hafnium(IV) oxide (HfO2) [No. 29], Mg_Hf-H_i associate, charge 0, spin 1/2, about C1 symmetry, nucleus: Hf with 7 O at 2.02 to 2.27 Å, 2.27 Å from the atom with the most spin
functional: HSE06
remark: this charge is never the stable one; the electron may be partly the host's own; the isotropic part lacks core polarization
isotropic component of the ¹⁷⁷Hf hyperfine tensor: -14.7 MHz
¹⁷⁷Hf anisotropic hyperfine parameter b (A∥ = a + 2b): -0.60 MHz